Calculated properties

crystal & space group & method & V/N [Å³ per atom] \\
\hline
Na2ClF & P4/mmm & DFT-PBE & 18.7 \\